Computed values

r²SCAN on HSE06 geometries run on cubic BN, point defect Co_B, charge state -1, total spin 3/2, approximate point group Td (-43m) finished: sum of B atomic spin populations = 0.12 electrons, sum of Co atomic spin populations = 2.27 electrons, sum of N atomic spin populations = 0.61 electrons